Simulation summary

A surface Ru atom (bonded to 9 Ru, and to O of the adsorbate; 1.2 Å below the adsorbate-free surface's top heavy atom) beside intact adsorbed benzaldehyde on Ru(0001)-(2×2) with 0.25 ML of O in hcp sites (at a coverage of 0.99/nm²) was studied in r2SCAN ΔSCF on r2SCAN+rVV10 geometries (remark: its lab check passed, but had no case like this; a bond of the surface opens), where its core-level Ru 3d5/2 binding energy (from the Fermi level, calibrated to one measured line) equals 279.91 eV, its core-level Ru 3d5/2 binding-energy shift (relative to the substrate's own line) equals -0.08 eV, its initial-state part of the Ru 3d5/2 shift (relative to the substrate's own line) equals -0.03 eV and its final-state (screening) part of the Ru 3d5/2 shift (relative to the substrate's own line) equals -0.05 eV.